Computed values

[PBEsol] Si: silicon with 2 C and 1 Ni added, and 1 Si removed, structure 9525a4: energy from the start = -0.83 eV